{"compound": "dicobalt silicide", "space_group": "No. 194", "method": "DFT-LDA", "remark": "doubtful: it includes the strain energy of another functional's geometry", "enthalpy of formation [eV/atom]": -0.47, "measured": "Co2Si (Pnma): formation enthalpy -27.6 kcal/mol (298 K, listed as formation energy)"}
{"compound": "GaAl2Sb3", "space_group": "P3m1", "method": "PET-MAD-S 1.6 (machine-learned potential)", "C44 [GPa]": 23.35}
{"compound": "Ba4VRe2O12", "space_group": "No. 166", "method": "r2SCAN meta-GGA", "net magnetization [μB per atom]": 0.16}
{"compound": "SrLaFe2O6", "space_group": "No. 123", "system": "uniaxial [001] strain of +2%, laterally clamped", "method": "GGA-PBEsol", "net magnetization [μB per atom]": 0.64}
{"compound": "FePtNi2", "space_group": "No. 10", "method": "SevenNet-0 (machine-learned potential)", "remark": "without LO-TO splitting", "highest optical phonon frequency at Γ [cm⁻¹]": 239}
{"compound": "TiSi2O6", "space_group": "C2", "system": "at 10 GPa", "method": "mBJ", "theoretical Eg (direct) [eV]": 5.342}
{"compound": "KCaHfNbO6", "space_group": "F-43m", "method": "MACE-MPA-0 (machine-learned potential)", "remark": "without LO-TO splitting", "highest optical phonon frequency at Γ [cm⁻¹]": 860}
{"compound": "RuCo4Si10", "space_group": "Immm", "system": "+1.5% biaxial strain in the (001) plane", "method": "GFN1-xTB (tight binding)", "cell volume per atom [Å³/atom]": 14.4}
{"compound": "rock-salt aluminum antimonide", "method": "GGA-PBEsol", "density of states within about 0.2 eV of the Fermi energy [states/eV per atom]": 0.560, "Fermi velocity averaged over the Fermi surface [10⁵ m/s]": 8.866}
{"compound": "Hf2ZrTiS2Se6", "space_group": "Cm", "system": "+1.5% biaxial strain in the (100) plane", "method": "r2SCAN+D3(BJ)", "strain energy [meV per atom]": 4.695, "average in-plane stress (tensile positive) [GPa]": 2.174}
{"compound": "YbGePCl", "space_group": "No. 160", "method": "rev-vdW-DF2", "cell volume per atom [Å³/atom]": 23.9}
{"compound": "Ge2Sc2SeTe4", "space_group": "No. 8", "method": "GGA-PBEsol", "density [g/cm3]": 5.675, "average distance from each atom to its closest neighbor [Å]": 2.780, "lattice parameter along the a axis [Å]": 12.87, "length of lattice vector b [Å]": 5.784, "unit-cell parameter c [Å]": 9.042, "lattice angle β of the conventional cell [degrees]": 134.2}